Simulation summary

S migration along the Σ5 (310)[001] symmetric tilt grain boundary in fcc Cu / RPBE (remark: the same calculation in r2SCAN missed its lab check) / energy change on segregation from the lowest-energy site in bulk Cu (negative if energetically favourable) -0.85 eV